{"formula": "low quartz (SiO2)", "case": "H interstitial adjacent to a P-for-Si substitution (H(i)–P(Si)), charge -1, spin 1/2, about C1 symmetry, nucleus: Si with 4 O at 1.59 to 1.63 Å, 2.97 Å from the atom with the most spin", "xc": "DD-PBE0 on HSE06 geometries", "remark": "this charge is never the stable one", "net spin on the atom (in its Voronoi cell) [electrons]": 0.007}
{"formula": "diamond cubic Si", "case": "substitutional Au impurity (Au(Si)), charge 0, spin 1/2, about C1 symmetry, nucleus: Si with 3 Si at 2.30 to 2.36 Å and 1 Au at 2.38 Å, 3.95 Å from the atom with the most spin", "xc": "DD-PBE0 on HSE06 geometries", "remark": "not the lowest state that a search found; the ground state is unsure", "net spin on the atom (in its Voronoi cell) [electrons]": 0.042}
{"formula": "4H-SiC", "case": "F interstitial adjacent to a B-for-C substitution (F(i)–B(C)), 4H polytype, charge +1, spin 1/2, on the quasi-cubic site of C, about Cs symmetry, nucleus: Si with 3 C at 1.84 to 1.87 Å and 1 B at 2.08 Å, 2.08 Å from the atom with the most spin", "xc": "PBEsol on HSE06 geometries", "net spin on the atom (in its Voronoi cell) [electrons]": 0.118}
{"formula": "monoclinic HfO2", "sg": "P21/c", "case": "La on Hf's site next to interstitial H, charge -1, spin 1/2, about C1 symmetry, nucleus: Hf with 7 O at 2.03 to 2.26 Å and 1 H at 2.37 Å, with the most spin", "xc": "PBEsol on HSE06 geometries", "remark": "this charge is never the stable one", "net spin on the atom (in its Voronoi cell) [electrons]": 0.253}
{"formula": "beta-Si3N4", "sg": "P6_3/m, No. 176", "case": "O-for-N substitution adjacent to a C-for-Si substitution (O(N)–C(Si)), charge 0, spin 1/2, on the N site with 3 Si at a mean 1.73 Å, about Cs symmetry, nucleus: Si with 4 N at 1.72 to 1.77 Å, 2.79 Å from the atom with the most spin, mean of 2 alike", "xc": "DFT-HSE06", "net spin on the atom (in its Voronoi cell) [electrons]": 0.013, "net p spin on the atom (in its PAW sphere) [electrons]": 0.003, "net d spin on the atom (in its PAW sphere) [electrons]": 0.004}